Computed values

1. Rb3Ga13As10 (rubidium gallium arsenide) [Pm-3]: r2SCAN meta-GGA mass density 5.05 g/cm^3, energy relative to the most stable decomposition products 58 meV/atom, E_coh 3.00 eV/atom, DOS at EF 0.03 per eV per atom
2. BaYHO2 [Imma]: r2SCAN meta-GGA mass density 5.21 g/cm^3, energy relative to the most stable decomposition products 71 meV/atom, E_coh 5.46 eV/atom
3. NdPaO4 (neodymium protactinium oxide) [R-3m]: r2SCAN meta-GGA mass density 8.83 g/cm^3, energy relative to the most stable decomposition products -172 meV/atom
4. Fe15Al32 intermetallic [P4/mmm]: r2SCAN meta-GGA mass density 4.64 g/cm^3, energy relative to the most stable decomposition products 22 meV/atom, E_coh 4.16 eV/atom, DOS at EF 0.16 per eV per atom
5. magnesium metastannate [P-31c]: r2SCAN meta-GGA mass density 5.47 g/cm^3, energy relative to the most stable decomposition products 95 meV/atom, E_coh 4.92 eV/atom
6. ScRh2Ga [Fm-3m]: r2SCAN meta-GGA mass density 9.00 g/cm^3, energy relative to the most stable decomposition products -50 meV/atom, E_coh 5.47 eV/atom, DOS at EF 0.13 per eV per atom
7. CoCuZn2Sb2 (cobalt copper zinc antimonide) [I-42d]: r2SCAN+rVV10 mass density 7.99 g/cm^3, energy relative to the most stable decomposition products 98 meV/atom, E_coh 3.05 eV/atom, DOS at EF 0.44 per eV per atom
8. Mn4Fe4Si7 (manganese iron silicide) [I4/mmm]: r2SCAN meta-GGA mass density 5.74 g/cm^3, energy relative to the most stable decomposition products 116 meV/atom, E_coh 4.51 eV/atom, DOS at EF 0.40 per eV per atom
9. As1 O6 Pr3 [Cmc21]: r2SCAN meta-GGA mass density 6.00 g/cm^3, energy relative to the most stable decomposition products 48 meV/atom
10. YMnSi (yttrium manganese silicide) [P4/nmm]: SCAN mass density 4.98 g/cm^3, DOS at EF 0.42 per eV per atom
11. Lu2 S2 Te1 [R-3m]: rev-vdW-DF2 mass density 6.69 g/cm^3, energy relative to the most stable decomposition products 89 meV/atom
12. CsTa26S4 (cesium tantalum sulfide) [P4/mmm]: r2SCAN meta-GGA mass density 13.73 g/cm^3, E_coh 7.38 eV/atom, DOS at EF 0.90 per eV per atom